DFT results

| formula | space group | case | theory | calculated band gap E$_g$ [eV] |
|---|---|---|---|---|
| ordered BeS$_{0.5}$Se$_{0.5}$ | I-42d | uniaxially strained by +0.8% along [100] | r²SCAN | 3.24 |
| ZrRhAl$_2$ | Cmcm | - | MGGAC | 0.00 |